## Si (elemental silicon), interstitial Be atom, charge +1, spin 1/2, about D3d symmetry, nucleus: Si with 4 Si at 2.35 to 2.36 Å, 5.92 Å from the atom with the most spin, mean of 2 alike
r2SCAN on HSE06 geometries results
remark: rough, as it's sensitive to the k-mesh; the isotropic part lacks core polarization
²⁹Si Fermi contact term: -5.92 MHz
²⁹Si anisotropic HFCC A_aniso (A∥ = A_iso + 2A_aniso): -0.75 MHz